| crystal | symmetry | case | theory | remark | result |
|---|---|---|---|---|---|
| gas-phase dissociation Ru(chd)(CO)2⁻ → Ru(CO)2⁻ + chd | - | chd: 1,3-cyclohexadiene | ωB97M-V//ωB97X-D3(BJ) | not checked against measurements | dissociation energy at 0 K 2.64 eV |
| α-alumina | #167 | Br dopant on an O site, direction-averaged, q = +1, n_def = 1e20 cm⁻³, carrier-phonon scattering not included | r2SCAN + T-matrix and Boltzmann transport | this method missed its lab check on dopants that give free carriers; the defect's scattering is probably a little low | lattice contribution to the thermal conductivity at 200 K 46.6 W/mK; lattice contribution to the thermal conductivity at 400 K 21.5 W/mK; lattice contribution to the thermal conductivity at 600 K 14.8 W/mK |
| clean Mo(110) | - | reaction Hacac → acac* + H* (by O-H scission; Hacac = acetylacetone (enol)), slab cell with a surface area of 1.12 nm² | r2SCAN+rVV10 | this method missed its lab check on barriers | activation energy Ea referenced to the adsorbed state 0.72 eV; energy of the transition state with respect to the separated reactants -2.21 eV |
| reaction SiC* → C* + Si* on Si-terminated CoSi2(111) | - | - | rev-vdW-DF2 | this method missed its lab check | intrinsic activation energy of the surface step, from the adsorbed reactant 1.02 eV |
| amorphous InGaZnO_x (In/Ga/Zn molar ratio 4/1/1) | - | O atom (bonded to 3 In; 3.75 Å from the defect) at an O vacancy (charge +2; the missing O was bonded to 2 In and 2 Zn; nearest metals In at 2.0 Å, Zn at 2.4 Å, In at 2.7 Å, Zn at 2.8 Å and In at 3.4 Å) | r²SCAN | not checked against measurements; a learned potential made the glass; includes a lasting rearrangement of the glass; without the cell's charged background, about 0.2 eV higher per unit of positive charge; with the core hole its sign may differ | initial-state ΔBE(O 1s) vs. the O mean in the defect-free film 0.21 eV; initial-state contribution to the O 1s binding energy shift, referenced to the same atom with no defect present -0.02 eV |
| tungsten | #229 | vacancy-trapped bromine, equilibrated vacancies, P_Br₂ = 1 bar, provided no compound phase forms | RPBE on rescaled r2SCAN geometries | not checked against measurements | log10 of the bromine solubility (atoms per host atom) at 100 °C -69.6; log10 of the bromine solubility (atoms per host atom) at 400 °C -40.2; log10 of the bromine solubility (atoms per host atom) at 800 °C -26.5 |
| GaAs(110) surface with every topmost Ga capped by one OH and every topmost As by one H | - | surface O atom (bonded to H and Ga; level with the surface's top heavy atom; one of 6 alike) | r2SCAN+rVV10 | the surface is metastable, as it has a lower form | r(O-H) 0.96 angstrom; r(O-Ga) 1.82 angstrom |
| methylated amorphous SiO₂ as a model for SiOCH, with 2.8 Si–CH₃ nm⁻² and 1.4 OH nm⁻² | - | reaction O-H* + Ru(EtCp)(dmpd) → O-Ru(EtCp)* + Hdmpd (Ru(EtCp)(dmpd) = (2,4-dimethylpentadienyl)(ethylcyclopentadienyl)ruthenium), slab cell with a surface area of 1.45 nm² | optB88-vdW//r2SCAN+rVV10 | r2SCAN+rVV10 missed its lab check on barriers; one patch of a glass that a learned potential made; the saddle may be that of another motion; the slab may have a lower form | activation energy Ea referenced to the adsorbed state 1.31 eV; energy of the transition state with respect to the separated reactants 0.12 eV |